Computed values

[PET-MAD-S 1.6 (machine-learned potential)] KMgBiCl6 [P312, no. 149]: elastic constant C44 = 7.89 GPa, Poisson's ratio (Hill average) = 0.315, longitudinal speed of sound in a polycrystal = 2.973 km/s, transverse speed of sound in a polycrystal = 1.545 km/s, elastic Debye temperature = 165.1 K